Simulation summary

crystal  symmetry  case  functional  remark  result
hexagonal Mn7P4  P-6m2  neutral interstitial C (C(i)), 33 atoms per supercell  HSE06 hybrid DFT  -  average DOS within approximately ±0.4 eV of the Fermi level 0.279 states/eV per atom; spin polarization P close to the Fermi level -22.14 %; net μ_spin per cell 56.38 Bohr magnetons; largest single-site spin moment (m_max) 4.047 Bohr magnetons
monoclinic Ge2Mg2SeS2Te  Cm  -  DFT (PBEsol)  -  conduction-band effective mass 0.28 mₑ
tetragonal Pd5Cu4 (101) surface  I4/mmm  6.7 Å thick film  SOGGA  doubtful: it includes the strain energy of another functional's geometry  γ_surf 1.98 J m⁻²
tetragonal TiVAl2  P4/mmm  -  DFT (PBEsol)  -  average DOS within approximately ±0.2 eV of the Fermi level 0.729 states/eV per atom; average Fermi velocity 3.246 10⁵ m/s